BeAl2Ni3 in P-3m1 | PBE | DOS near E_F (about ±0.4 eV) 0.497 states/eV per atom | Voigt–Reuss–Hill shear modulus 58.55 GPa | Young's modulus (Voigt–Reuss–Hill average) 156.8 GPa | highest Gamma-point phonon wavenumber of the calculated cell 361.1 cm-1 | direction-averaged Drude plasma frequency 7.085 eV | bare in-plane plasma frequency ω_p,ab 7.071 eV